Compound; System; Theory; Remark; Stable charge with the Fermi level at the VBM of Si [e]; Stable charge with the Fermi level at the CBM of Si [e]
SiO2 on (001) silicon; Si dangling bond (backed by three Si, a model of the Pb1 centre) with B in place of the Si near the interface, distance from interface 2 into the Si: 0.7 Å; TASK; "one site in one model; shallow levels aren't counted"; 0.00; -1